Calculated properties

crystal	space group	case	method	efficiency of a flat lens's zone at 532 nm [%]
ordered Hf₀.₅Ti₀.₅Nb₂O₄N₂	No. 4	-	Meep, on r2SCAN with the gap of HSE06	80
AgBiHfTiO₆	No. 146	-	Meep, on r2SCAN with the gap of HSE06	48
tellurite (TeO₂)	-	-	Meep, on r2SCAN with the gap of HSE06	37
Bi₂MgTiO₆	No. 146	gap: HSE06, wavelength: 532, pitch: 239, height: 266	Meep, on r2SCAN with the gap of HSE06	53